Compound	Space group	Case	Theory	Computed band gap [eV]
monoclinic Cu2Ga2Se3Te	C2	+1.2% shear, axes [100] and [010]	DD-r²SCANH+SOC	1.1
BeSiP2	Pna21	-	HISS	2.2
BaCu2InS4	I-42m	-	hybrid DFT (HSE06)	0.0
rhombohedral B4PAsSb2	R3m	-	DFT-PBEsol	0.3
orthorhombic KLaZr2O6	Imm2	-	RS-DDH	5.7
rhombohedral Cs2PbSe2O8	R-3m	at the lattice parameters of Rb2PbSe2O8	DD-RSH-CAM	7.0
CaZnSbH	P3m1	-	DFT-PBEsol	1.0
rhombohedral La3Au3Sb2AsH3	R3	-	hybrid DFT (HSE06)	0.6